{"formula": "Hf4SiC2As", "sg": "P-6m2, no. 187", "case": "at the lattice parameters of Ti4SiC2As", "xc": "vdW-DF2", "average DOS within approximately ±0.2 eV of the Fermi level [states/eV per atom]": 0.342}
{"formula": "δ-AuSn", "sg": "P63/mmc, no. 194", "case": "(0001)-plane biaxial strain: +2.4%", "xc": "vdW-DF", "average DOS within approximately ±0.2 eV of the Fermi level [states/eV per atom]": 0.404, "Fermi velocity averaged over the Fermi surface [10⁵ m/s]": 10.11, "avg. in-plane stress (+ = tension) [GPa]": 1.956}
{"formula": "indium gallium telluride In2GaTe3", "sg": "P-3m1, no. 164", "case": "+2% (0001) biaxial strain, out-of-plane dimension fixed", "xc": "PBEsol", "average DOS within approximately ±0.2 eV of the Fermi level [states/eV per atom]": 0.402, "direction-averaged Drude plasma frequency [eV]": 5.410, "in-plane Drude plasma frequency [eV]": 5.419, "direction-averaged ρλ [10⁻¹⁶ Ω m²]": 15.38, "resistivity–mean free path product in the basal plane [10⁻¹⁶ Ω m²]": 15.21, "out-of-plane (c-axis) ρλ product [10⁻¹⁶ Ω m²]": 15.73}
{"formula": "titanium tantalum silicide TiTa2Si6", "sg": "C222, no. 21", "xc": "BEEF-vdW", "average DOS within approximately ±0.2 eV of the Fermi level [states/eV per atom]": 0.249}
{"formula": "SnGeSe4", "sg": "Cmmm, no. 65", "xc": "r²SCAN", "average DOS within approximately ±0.2 eV of the Fermi level [states/eV per atom]": 0.266}
{"formula": "Ta-Mo compound TaMo7", "sg": "P4/mmm, no. 123", "xc": "SOGGA11", "average DOS within approximately ±0.2 eV of the Fermi level [states/eV per atom]": 0.538}
{"formula": "RuNi", "sg": "P3m1", "xc": "HSE06", "average DOS within approximately ±0.2 eV of the Fermi level [states/eV per atom]": 0.872}
{"formula": "Ti-Co-Al compound Ti2Co2Al", "sg": "Immm, no. 71", "xc": "HSE06", "average DOS within approximately ±0.2 eV of the Fermi level [states/eV per atom]": 0.381}
{"formula": "sodium palladium platinum hydride Na4PdPtH4", "sg": "Cmmm, no. 65", "xc": "r²SCAN", "average DOS within approximately ±0.2 eV of the Fermi level [states/eV per atom]": 0.050}
{"formula": "PbZn2SeTe2", "sg": "P3m1, no. 156", "xc": "r2SCAN+rVV10", "average DOS within approximately ±0.2 eV of the Fermi level [states/eV per atom]": 0.116}
{"formula": "Sr2AgAuPd2Si4", "sg": "C222, no. 21", "xc": "MS1", "average DOS within approximately ±0.2 eV of the Fermi level [states/eV per atom]": 0.409}
{"formula": "Ta-Rh compound TaRh7", "sg": "Fm-3m, no. 225", "xc": "r²SCAN", "average DOS within approximately ±0.2 eV of the Fermi level [states/eV per atom]": 0.950}
{"formula": "zirconium oxide Zr2O", "sg": "P-3m1, no. 164", "xc": "r2SCAN+SOC", "average DOS within approximately ±0.2 eV of the Fermi level [states/eV per atom]": 0.296}
{"formula": "Sc3Se2S", "sg": "Immm, no. 71", "case": "uniaxially strained by -1% along [001]", "xc": "MS0", "average DOS within approximately ±0.2 eV of the Fermi level [states/eV per atom]": 0.498, "elastic strain energy [meV/atom]": 0.767, "σ_uniaxial (tensile > 0) [GPa]": -0.896}
{"formula": "ScTiPtGa", "sg": "P4mm", "xc": "OFR2", "average DOS within approximately ±0.2 eV of the Fermi level [states/eV per atom]": 0.839, "Fermi velocity averaged over the Fermi surface [10⁵ m/s]": 2.599}
{"formula": "gold tin antimonide Au2SnSb", "sg": "R-3m, no. 166", "case": "(11-20)-plane biaxial strain: +0.75%", "xc": "optB88-vdW", "average DOS within approximately ±0.2 eV of the Fermi level [states/eV per atom]": 0.501, "Fermi velocity averaged over the Fermi surface [10⁵ m/s]": 9.429, "elastic strain energy [meV/atom]": 0.715, "avg. in-plane stress (+ = tension) [GPa]": 0.554}
{"formula": "Au-Mg-Bi compound AuMgBi", "sg": "P3m1, no. 156", "xc": "HSE06", "average DOS within approximately ±0.2 eV of the Fermi level [states/eV per atom]": 0.348, "Fermi velocity averaged over the Fermi surface [10⁵ m/s]": 9.628, "Voigt–Reuss–Hill shear modulus [GPa]": 6.20, "Hill-averaged Young's modulus [GPa]": 17.75, "single-crystal elastic constant C11 [GPa]": 81.53, "single-crystal elastic constant C12 [GPa]": 47.21}
{"formula": "Sc4SnC2Se", "sg": "P-6m2, no. 187", "xc": "r2SCAN+SOC", "average DOS within approximately ±0.2 eV of the Fermi level [states/eV per atom]": 0.209}
{"formula": "gold vanadium sulfide AuVS2", "sg": "R-3m, no. 166", "xc": "PBEsol", "average DOS within approximately ±0.2 eV of the Fermi level [states/eV per atom]": 0.458, "Fermi velocity averaged over the Fermi surface [10⁵ m/s]": 3.702, "Voigt–Reuss–Hill shear modulus [GPa]": 53.78, "Hill-averaged Young's modulus [GPa]": 139.7, "single-crystal elastic constant C11 [GPa]": 168.3, "single-crystal elastic constant C12 [GPa]": 36.03}
{"formula": "niobium disilicide", "sg": "Cmcm, no. 63", "case": "(001)-plane biaxial strain: +2.4%", "xc": "LDA", "average DOS within approximately ±0.2 eV of the Fermi level [states/eV per atom]": 0.443}
{"formula": "W-Pd compound WPd3", "sg": "I4/mmm, no. 139", "xc": "rev-vdW-DF2", "average DOS within approximately ±0.2 eV of the Fermi level [states/eV per atom]": 0.670, "Fermi velocity averaged over the Fermi surface [10⁵ m/s]": 3.863}
{"formula": "Hf2TiNbGe2", "sg": "P-4m2", "xc": "LAK", "average DOS within approximately ±0.2 eV of the Fermi level [states/eV per atom]": 0.485}
{"formula": "MgNi2P2", "sg": "I4/mmm", "xc": "SCAN", "average DOS within approximately ±0.2 eV of the Fermi level [states/eV per atom]": 0.408}
{"formula": "Al-Sc-In compound AlSc2In", "sg": "Pmmm, no. 47", "xc": "HSE12s", "average DOS within approximately ±0.2 eV of the Fermi level [states/eV per atom]": 0.591, "Fermi velocity averaged over the Fermi surface [10⁵ m/s]": 3.979, "Voigt–Reuss–Hill shear modulus [GPa]": 54.40, "Hill-averaged Young's modulus [GPa]": 132.0, "Poisson's ratio (Voigt–Reuss–Hill average)": 0.213, "vL (polycrystal) [km/s]": 5.705}
{"formula": "lanthanum aluminum oxide La4Al2O", "sg": "I4/mmm, no. 139", "case": "at the lattice parameters of La4Ga2O", "xc": "r²SCAN", "average DOS within approximately ±0.2 eV of the Fermi level [states/eV per atom]": 0.716}
{"formula": "lanthanum scandium sulfide La3ScS4", "sg": "Cmmm, no. 65", "xc": "r2SCAN+SOC", "average DOS within approximately ±0.2 eV of the Fermi level [states/eV per atom]": 0.528}
{"formula": "AlGa3N2As2", "sg": "P3m1", "case": "at 4 GPa", "xc": "PBEsol+D3", "average DOS within approximately ±0.2 eV of the Fermi level [states/eV per atom]": 0.085}
{"formula": "Sr-Ni-Cu-Ga compound SrNiCuGa", "sg": "R3m, no. 160", "xc": "r²SCAN", "average DOS within approximately ±0.2 eV of the Fermi level [states/eV per atom]": 0.508, "Fermi velocity averaged over the Fermi surface [10⁵ m/s]": 5.766}
{"formula": "indium telluride In3Te4", "sg": "R-3m, no. 166", "case": "(0001)-plane biaxial strain: -0.5%", "xc": "r2SCAN+D3(BJ)", "average DOS within approximately ±0.2 eV of the Fermi level [states/eV per atom]": 0.200, "elastic strain energy [meV/atom]": 0.339, "avg. in-plane stress (+ = tension) [GPa]": -0.430}
{"formula": "cobalt aluminum germanide Co2AlGe2", "sg": "P-3m1, no. 164", "case": "(0001)-plane biaxial strain: +1%", "xc": "HSE06", "average DOS within approximately ±0.2 eV of the Fermi level [states/eV per atom]": 0.262, "elastic strain energy [meV/atom]": 1.737, "avg. in-plane stress (+ = tension) [GPa]": 2.171}
{"formula": "ZrW2Mo5", "sg": "I4/mmm", "case": "on the lattice of TaW2Mo5", "xc": "mBEEF", "average DOS within approximately ±0.2 eV of the Fermi level [states/eV per atom]": 0.505}
{"formula": "niobium tungsten vanadium silicide NbWV2Si4", "sg": "Pmm2, no. 25", "case": "at the lattice parameters of NbWTi2Si4", "xc": "HISS", "average DOS within approximately ±0.2 eV of the Fermi level [states/eV per atom]": 0.367}